Crystal, Method, Remark, Result
amorphous 69.5SiO2·19.8B2O3·10.8TiO2, r2SCAN+rVV10, a learned potential made the glass, harmonic heat capacity (100 K) 0.284 J/(g K); harmonic heat capacity (150 K) 0.431 J/(g K); harmonic heat capacity (200 K) 0.557 J/(g K); harmonic heat capacity (250 K) 0.666 J/(g K); harmonic heat capacity (300 K) 0.759 J/(g K); harmonic heat capacity (400 K) 0.905 J/(g K)
amorphous Sb17Sn5Se78, r2SCAN+rVV10, a learned potential made the glass, density 4.79 g/cm³